We ran r2SCAN+rVV10 shifted to the HSE06 gap on C₁₅H₁₇N₃O₅ (space group P2₁, No. 4) and found that its direct absorption onset at α = 1 μm⁻¹ is 5.45 eV, its computed energy difference ΔE (absorption onset minus band gap) is 0.07 eV, its direct absorption onset at α = 10 μm⁻¹ is 5.75 eV, its direct optical absorption coefficient α at λ = 589 nm is 0.00 per μm and its photovoltaic efficiency limit of a 0.5 μm film from direct optical transitions is 0.0 %.